First-principles data

DFT-PBEsol run on NaSbF6 (sodium hexafluoroantimonate) (space group Fm-3m), +0.8% uniaxial strain along [110] (remark: without LO-TO splitting) finished: highest-frequency Γ mode without LO–TO splitting = 628 cm-1
PET-OMat-S (machine-learned potential) run on BaCd2Sb2 (space group Cmc21) (remark: without LO-TO splitting) finished: highest-frequency Γ mode without LO–TO splitting = 132 cm-1